According to RPBE//rev-vdW-DF2, the reaction H2* + Cl* → HCl* + H* on Al-terminated Al3Ta(110) (remark: not checked against measurements) has a reaction energy (each species adsorbed separately) of 1.42 eV. At the DFT (PBEsol) level, In (I4/mmm) (body-centred tetragonal structure, in tension along [001], other stresses relaxed) (remark: the same calculation in r2SCAN missed its lab check; in r2SCAN the structure is unstable, or nearly so, even before it's strained; earlier instabilities weren't tested) shows an ideal tensile strength (first peak of the true stress) of 5.67 GPa. According to transition-state theory on HSE06-D3(BJ)//r2SCAN+rVV10, the reaction O-H* + Ru(EtCp)2 → O-Ru(EtCp)* + EtCpH (Ru(EtCp)2 = bis(ethylcyclopentadienyl)ruthenium) on β-Si3N4(0001) slab carrying 6.0 OH and 6.0 NH surface groups per nm² (cell footprint 1.50 nm², gas pressure set to 10 Pa) (remark: r2SCAN+rVV10 missed its lab check on sticking probabilities; the slab has a lower form) has a Arrhenius activation energy of the reaction from the adsorbed state (250 °C) of 1.89 eV, a log10 of the rate constant of the reaction from the adsorbed state in s⁻¹ (250 °C) of -5.6, a log10 of the reverse rate constant in s⁻¹ (250 °C) of 12.1 and a log10 of the reaction probability per collision (250 °C) of -18.2. According to transition-state theory on r2SCAN+rVV10, one HF molecule in amorphous SiC:H dielectric whose H atomic fraction is 42% (represented by Si40C44H60) (at the migration bottleneck of one glass model, centred 1.34 Å from the nearest atom before gas insertion, tightest contact 1.24 Å from guest H to host H) (remark: not checked against measurements; the glass is a bond-switching model; may hold only below about 10^4 Pa; uncertain by an order of magnitude or more; a real film may be far more permeable) has a log10 of the permeability in mol/(m s Pa) (that cell's, dilute gas, 25 °C) of -17.1. According to optB88-vdW//rev-vdW-DF2, the reaction CpH* → (Cp)* + H* on Rh(111) precovered with 7.9 CO per nm² (1.01 nm² cell) (remark: not checked against measurements) has a reaction energy (each species adsorbed separately) of -0.42 eV. At the scalar-relativistic LDA level, a two-atom system of uncharged Sc and W in free space (lowest electronic state found, relative to the separated-atom limit) (remark: not checked against measurements; lacks spin-orbit coupling, which matters here) shows an interaction energy (1 Å apart) of 128.5 eV, an interaction energy (1.1 Å apart) of 77.98 eV, an interaction energy (1.2 Å apart) of 46.70 eV, an interaction energy (1.3 Å apart) of 26.66 eV, an interaction energy (1.4 Å apart) of 14.05 eV and an interaction energy (1.5 Å apart) of 6.316 eV. At the DFT (PBEsol) level, the band of the O-H stretch of OH bonded to Hf (one mode per cell) at the reacting site before the step O-H* + Hf(OMe)4 → O-Hf(OMe)3* + MeOH on hydroxylated monoclinic HfO2(-111), with 2.3 terminal OH and 2.3 bridging OH per nm² (1.3 nm² cell) (remark: such values missed their lab check in r2SCAN+rVV10) shows a harmonic wavenumber of 3704 cm-1. At the ωB97M-V//ωB97X-D3(BJ) level, the gas-phase dissociative electron attachment e⁻ + RhI(CO)3 → Rh(CO)3 + I⁻ (remark: not checked against measurements) shows a thermochemical threshold energy at 0 K of -0.25 eV. According to transition-state theory on optB88-vdW//r2SCAN+rVV10, the reaction HfI4 → HfI3* + I* at a full inhibitor layer of butylphosphonic acid (bound by BuPO3H2 → PC4H10O3* + ½ H2; 5.4 per nm²), less one molecule per cell, on pristine W(110) (cell footprint 1.48 nm², gas pressure set to 10 Pa) (remark: not checked against measurements; from a constrained structure, not a true saddle; the inhibitors move aside, over an unknown barrier; the reference layer relaxed to a lower form; the top may be a constrained point on the way into the layer; with estimated vibrations) has a Arrhenius activation energy of the reaction from the adsorbed state (250 °C) of 1.68 eV, a log10 of the rate constant of the reaction from the adsorbed state in s⁻¹ (250 °C) of -4.1, a log10 of the reverse rate constant in s⁻¹ (250 °C) of 7.6 and a log10 of the forward rate per site in s⁻¹, ignoring the reverse reaction (250 °C) of -11.6. At the DFT (r2SCAN) level, a Zn atom (bonded to 3 O and 1 H; to 4 O without the defect; 1.75 Å from the defect) at an O vacancy holding one H (charge +1; as H on metal; the missing O was bonded to 4 Zn; nearest metals Zn at 1.7 Å, Zn at 2.0 Å, Zn at 2.4 Å, Zn at 2.6 Å and Zn at 3.4 Å) in amorphous InZnO_x (In/Zn = 1/3) (remark: not checked against measurements; a learned potential made the glass; includes a lasting rearrangement of the glass; without the cell's charged background, about 0.2 eV higher per unit of positive charge; with the core hole its sign may differ) shows an initial-state Zn 1s binding-energy shift (relative to its element's mean in the defect-free film) of 0.75 eV and an initial-state Zn 1s binding-energy shift (relative to the same atom without the defect) of 0.86 eV. At the scalar-relativistic r2SCAN level, a two-atom system of uncharged Mn and Ba in free space (lowest-energy electronic solution found, interaction potential in units of the bare nucleus–nucleus Coulomb energy) (remark: not checked against measurements) shows a screening function (2.2 Å apart) of 2.02e-05, a screening function (2.4 Å apart) of -3.29e-05 and a screening function (2.6 Å apart) of -6.44e-05. At the transition-state theory on HSE06-D3(BJ)//r2SCAN+rVV10 level, the reaction Ru(tmm)(CO)3 → Ru(tmm)(CO)2* + CO (Ru(tmm)(CO)3 = tricarbonyl(trimethylenemethane)ruthenium) at a full inhibitor layer of acetylacetone (enol) (bound by Hacac + OH* → C5H7O2* + H2O; 3.1 per nm²) on a-Ta2O5 with a surface OH coverage of 4.7 per nm² (cell footprint 1.27 nm², gas pressure set to 10 Pa) (remark: not checked against measurements; an unconfirmed saddle; one patch of a glass that a learned potential made; the slab has a lower form; with estimated vibrations) shows a Arrhenius activation energy of the reaction from the adsorbed state (250 °C) of 2.02 eV, a log10 of the rate constant of the reaction from the adsorbed state in s⁻¹ (250 °C) of -6.6, a log10 of the reverse rate constant in s⁻¹ (250 °C) of 8.0 and a log10 of the reaction probability per collision (250 °C) of -18.2.